r²SCAN run on potassium lead iodide (K2PbI4) (space group I4/mmm) finished: energy of formation = -1.26 eV per atom
r²SCAN run on calcium lanthanum ruthenium oxide (Ca2LaRuO6) (space group P21) finished: energy of formation = -2.72 eV per atom
HSE run on LuCrO3 (space group Pnma) finished: computed least direct gap = 4.53 eV, density = 8.60 g/cm³
HSE run on CuMnSeI (space group I212121) finished: computed band gap = 2.56 eV
r²SCAN run on hexagonal Nb5Ge3 finished: volume = 16.9 Å³ per atom
r²SCAN run on rubidium lithium copper chloride (Rb2LiCuCl6) (space group Fm-3m) finished: largest atomic moment = 0.81 μB, magnetisation = 0.00 T, lead of parallel spins over the best other order = -35 meV per magnetic atom
r²SCAN run on Ba3Mn2Fe2O8 (space group P1) finished: largest atomic moment = 3.63 μB, magnetisation = 0.00 T, lead of parallel spins over the best other order = -293.1 meV per magnetic atom
r²SCAN run on Li3BeCd2P3 (space group Cc) finished: bulk modulus = 62 GPa